{"formula": "wurtzite gallium nitride", "case": "Al_Ga-Mn_Ga associate, charge 0, spin 2, about Cs symmetry, nucleus: Ga with 4 N at 1.95 Å, 3.18 Å from the atom with the most spin, mean of 2 alike", "xc": "DFT-HSE06", "remark": "the sign means little, as η is near 1", "⁶⁹Ga quadrupolar coupling constant CQ [MHz]": -1.97, "EFG asymmetry parameter η": 0.91}